Q: What does r2SCAN+D3(BJ)-ATM give for LuInNb2O8 (Cm)?
A: The hole mass (harmonic mean over directions) is 3.297 m_e.

Q: What does PBEsol give for Tl₂AgRbBrCl₃ (Pm, no. 6)?
A: The hole mass (harmonic mean over directions) is 2.098 m_e, the shear modulus (Hill average) is 4.93 GPa, the Young's modulus (Hill average) is 13.31 GPa, the Poisson's ratio (Hill average) is 0.351 and the longitudinal speed of sound in a polycrystal is 2.032 km/s.